DFT results

[RPBE] interstitial C at the Σ5 (310)[001] symmetric tilt grain boundary in fluorite CoSi2, 1.12 solute atoms/nm² (remark: not checked against measurements; a lower structure may exist): segregation energy from the same sort of site in bulk CoSi2 (negative if bound) (most stable site) = -1.21 eV
[DFT-PBEsol] α-cristobalite SiO2(101) with 4.9 single silanols per nm², band of the Si-O stretch of OH bonded to Si (mixed with the bend of OH bonded to Si; motion of the slab's own bonds; 7 modes per cell) at the reacting site before the step O-SiMe3* + WF6 → O-WF5* + SiMe3F (earlier: SiMe3(NMe2) binds at O-H and loses NMe2 as HNMe2), 1.6 nm² cell (remark: not checked against measurements; rough, from few k-points): infrared intensity (per cell, summed over both in-plane directions) = 660 km/mol
[DD-r2SCAN] CaF2 (#225), F-La pair (F_i–La_Ca), most stable geometry for each charge state (remark: not checked against measurements): relaxation volume (charge 0) = 14.0 Å³, slope of the formation energy with tensile biaxial strain in the (001) plane (charge 0, minimum over orientations) = -130 meV/%, slope of the formation energy with tensile biaxial strain in the (001) plane (charge 0, maximum over orientations) = -113 meV/%, slope of the formation energy with tensile strain under uniaxial stress along [110] (charge 0, minimum over orientations) = -36 meV/%, slope of the formation energy with tensile strain under uniaxial stress along [110] (charge 0, maximum over orientations) = -31 meV/%
[transition-state theory on r2SCAN+rVV10] hydroxylated monoclinic HfO2(-111) with 2.3 terminal and 2.3 bridging OH/nm², reaction O-Ta(NMe2)4* + H2O → O-Ta(NMe2)3(OH)* + HNMe2 (co-reactant's ligand exchange; following O-H* + Ta(NMe2)5 → O-Ta(NMe2)4* + HNMe2; the grafted Ta is bonded to one O and one OH of the surface), in-plane supercell area 1.31 nm² (remark: this method missed its lab check on barriers; a barrierless path may exist; the barrier may be largely the molecule's release from another site): log10 of the rate constant of crossing the barrier in s⁻¹ (from the adsorbed state, 400 °C) = 4.5